We ran binary-encounter-Bethe (BEB) theory on Hartree-Fock orbitals with an ωB97M-V threshold on gaseous TiCp2Cl2 (name: dichlorobis(cyclopentadienyl)titanium) (remark: not checked against measurements; Hartree-Fock's electronic state may differ from DFT's) and found that its 70 eV total electron ionisation (EI) cross-section is 30.3 Å², its 100 eV total electron ionisation (EI) cross-section is 29.4 Å², its 200 eV total electron ionisation (EI) cross-section is 23.3 Å², its 500 eV total electron ionisation (EI) cross-section is 13.7 Å² and its 1000 eV total electron ionisation (EI) cross-section is 8.27 Å².